Task: estimate the PET-OMat-S (machine-learned potential) result for DyCu₂Pb₂ [I4/mmm] (remark: without LO-TO splitting).
Answer: highest-frequency Γ mode without LO–TO splitting 164 cm-1

Task: estimate the SevenNet-0 (machine-learned potential) result for In5C3P [P63mc] (remark: without LO-TO splitting).
Answer: highest-frequency Γ mode without LO–TO splitting 564 cm-1

Q: What does N12 give for ordered In₀.₇₅Ga₀.₂₅As₀.₅Sb₀.₅ [Amm2] (remark: without LO-TO splitting)?
A: The highest-frequency Γ mode without LO–TO splitting is 207 cm-1.

Q: What does r2SCAN give for ScInAl₂O₆ [Cm] (remark: without LO-TO splitting)?
A: The highest-frequency Γ mode without LO–TO splitting is 805 cm-1.

Q: What does MACE-MPA-0 (machine-learned potential) give for Ag2Mn2TiSe6 [P-31m] (remark: without LO-TO splitting)?
A: The highest-frequency Γ mode without LO–TO splitting is 203 cm-1.

Task: estimate the HSE06+D3(BJ) result for IrSnSe₄ [P2/m] (remark: without LO-TO splitting).
Answer: highest-frequency Γ mode without LO–TO splitting 244 cm-1

Task: estimate the EAM (force field) result for Fe₄Pd₃ [I4/mmm] (remark: without LO-TO splitting).
Answer: highest-frequency Γ mode without LO–TO splitting 271 cm-1

Task: estimate the PET-OMat-S (machine-learned potential) result for Fe₂CoPd₉ [P4/mmm] (remark: without LO-TO splitting).
Answer: highest-frequency Γ mode without LO–TO splitting 208 cm-1

Q: What does PET-OMat-S (machine-learned potential) give for AlB2-type chromium diboride [P6/mmm] (+3% biaxial strain in the (0001) plane) (remark: without LO-TO splitting)?
A: The highest-frequency Γ mode without LO–TO splitting is 796 cm-1.

Task: estimate the SevenNet-0 (machine-learned potential) result for Rb₂MgF₂I₂ [I4/mmm] (remark: without LO-TO splitting).
Answer: highest-frequency Γ mode without LO–TO splitting 262 cm-1

Task: estimate the vdW-DF-cx result for SiHBr₃ [P6₃] (remark: doubtful: it relaxed to a cell whose proportions differ from the given one's by over 8%; without LO-TO splitting).
Answer: highest-frequency Γ mode without LO–TO splitting 2198 cm-1

Task: estimate the MACE-MPA-0 (machine-learned potential) result for Mg5CoNi2O8 [P4/mmm] (remark: not the ground state; without LO-TO splitting).
Answer: highest-frequency Γ mode without LO–TO splitting 437 cm-1

Task: estimate the MACE-MPA-0 (machine-learned potential) result for WCo₅PtAl [Amm2] (remark: without LO-TO splitting).
Answer: highest-frequency Γ mode without LO–TO splitting 322 cm-1

Task: estimate the PET-OMat-S (machine-learned potential) result for CsAsH₄ [C2] (remark: doubtful: it relaxed to a cell whose proportions differ from the given one's by over 8%; without LO-TO splitting).
Answer: highest-frequency Γ mode without LO–TO splitting 2074 cm-1

Q: What does PET-OMat-S (machine-learned potential) give for WNi4Ag3 [I4/mmm] (remark: without LO-TO splitting)?
A: The highest-frequency Γ mode without LO–TO splitting is 238 cm-1.

Q: What does MACE-MPA-0 (machine-learned potential) give for TaWRhNi₅ [Amm2] (remark: without LO-TO splitting)?
A: The highest-frequency Γ mode without LO–TO splitting is 234 cm-1.

Task: estimate the SevenNet-l3i5 (machine-learned potential) result for Cr5Al2C3 [R-3m] (remark: without LO-TO splitting).
Answer: highest-frequency Γ mode without LO–TO splitting 601 cm-1

Q: What does r2SCAN+D3(BJ) give for C₂H₂N₆O₄ [P2₁/c] (at 6 GPa) (remark: without LO-TO splitting)?
A: The highest-frequency Γ mode without LO–TO splitting is 3228 cm-1.

Q: What does SevenNet-l3i5 (machine-learned potential) give for ordered Hg₀.₅Mg₀.₅S₀.₇₅Te₀.₂₅ [Cm] (remark: without LO-TO splitting)?
A: The highest-frequency Γ mode without LO–TO splitting is 318 cm-1.

Task: estimate the r2SCAN result for Pt₄In₃Ge [I4/mmm] (remark: without LO-TO splitting).
Answer: highest-frequency Γ mode without LO–TO splitting 176 cm-1

Q: What does EAM (force field) give for Ti₃MoCu₄ [R-3m] (remark: without LO-TO splitting)?
A: The highest-frequency Γ mode without LO–TO splitting is 263 cm-1.

Task: estimate the r2SCAN result for Ta₃Hf₄ [I4/mmm] (remark: without LO-TO splitting).
Answer: highest-frequency Γ mode without LO–TO splitting 150 cm-1

Task: estimate the SevenNet-l3i5 (machine-learned potential) result for Y₃SnN [Pm-3m] (remark: without LO-TO splitting).
Answer: highest-frequency Γ mode without LO–TO splitting 302 cm-1

Q: What does LDA give for CsNaPdSi2 [P-6m2] (remark: without LO-TO splitting)?
A: The highest-frequency Γ mode without LO–TO splitting is 672 cm-1.